Formula & Symmetry & Functional & Calculated band gap [eV] \\
\hline
AgCuB2S4 & I-4, no. 82 & HSEsol & 2.79 \\
KOsO3 (potassium osmium oxide) & Pm-3m, no. 221 & r2SCAN & 0.46 \\
CrOBr & Pmmn, no. 59 & r2SCAN & 1.30 \\
TlInO2 & R-3m & HSE06 & 1.35 \\